monoclinic HfO2 (P21/c), S on O's site next to Sn on Hf's site, in its lowest form at each charge | DD-r2SCAN (remark: not checked against measurements) | relaxation volume of the defect with charge -2, electron chemical potential at the VBM 18.5 Å³ | relaxation volume for q = -2, EF at the CBM 16.0 Å³ | biaxial strain coefficient of the formation energy ((001) plane, tensile strain positive) in charge state -2, Fermi energy at the valence-band maximum -547 meV/% | linear coefficient of E_f(ε) for uniaxial stress in the [100] direction, ε > 0 in tension, charge state -2, εF at the VBM -171 meV/%